formula	symmetry	case	functional	remark	result	lab value
Hf2MoSe4Te4Zr	-	2D sheet	DFT (PBEsol)	doubtful	magnetic moment per atom 0.08 Bohr magnetons per atom	-
Fe5Ni(010) surface	Cmmm	film 7.8 angstroms in thickness	DFT (PBE)	-	magnetic moment per atom 2.25 Bohr magnetons per atom	-
S2Se4Sn3	Cm	2D sheet, 1L	PBE+D3(BJ)	-	calculated Eg 0.84 eV	-
anatase titanium dioxide(110) surface	-	film 6.6 angstroms in thickness	DFT-LDA	-	electron affinity 4.64 eV	TiO2 (anatase, I41/amd): electron affinity = 3.9 eV
CuS2Zn	P3m1	P atom occupying a S lattice site (P(S)) (next to 1 Cu and 3 Zn), doped with 5.56% phosphorus and biaxially strained by +2% in the (0001) plane	RPBE	-	density of electronic states g(E) within roughly 0.4 eV on either side of the Fermi level 0.566 states/eV per atom	-
GaVC2	P63mc	(11-20) surface, 6.6 Å film	DFT-LDA	-	valence band maximum below the vacuum level 4.83 eV	-
ZnSiN2	P3m1	(11-20) surface, 4.6 Å film	DFT (PBE)	-	electron affinity 4.44 eV	-
CuPt-ordered GaAlAs2	R3m	(11-20) surface, 4.1 Å film	HSE06@PBE	-	calculated Eg 2.42 eV	-
ordered W0.5Mo0.5(010) surface	Cmmm	film 6.7 angstroms in thickness	PET-OMat-S (machine-learned potential)	-	surface energy σ 3.02 J/m²	-
Cu4Pt	-	thin film exposing the (001) face, approximately 13 Å thick, {110} in cubic notation, with gold replacing the outermost copper	DFT (PBE)	-	E_vac − EF 5.03 eV	-
AlGaO3	R32	-	r2SCAN meta-GGA	-	volume 9.1 Å^3/atom	-
silver bismuth sulfide(11-20) surface	R-3m	film 4.0 angstroms in thickness	DFT (PBEsol)	-	electron affinity 3.46 eV	-
platinum dibismuthide(100) surface	I4/mmm	film 5.1 angstroms in thickness	DFT (PBEsol)	-	average distance from each atom to its closest neighbor 2.858 Å; slab thickness d between the centres of the outermost atoms 3.010 Å; min. internuclear distance 2.806 Å	-
AlN2OTa	Cc	-	vdW-DF-cx	doubtful: it includes the strain energy of another functional's geometry	ΔEf -1.78 eV/atom	-
Al2PAs	R-3m	-	r2SCAN meta-GGA	-	density of electronic states g(E) within roughly 0.2 eV on either side of the Fermi level 0.283 states/eV per atom; ⟨vF⟩ 7.066 10⁵ m/s	-
marcasite-type osmium diphosphide(010) surface	Pnnm	film 5.9 angstroms in thickness	WC	doubtful: it includes the strain energy of another functional's geometry	surface energy σ 2.06 J/m²	-